DFT results

Q: What does r2SCAN meta-GGA give for C at the Σ3 (111)[1-10] symmetric tilt grain boundary in fcc Ir (substituting for Ir 3.3 Å from the boundary plane, one solute atom per 0.77 nm²) (remark: this method missed its lab check; the solute relaxes over 1 Å off that site)?
A: The ΔE_seg from a bulk Ir interstitial site (negative = attractive) is 0.43 eV.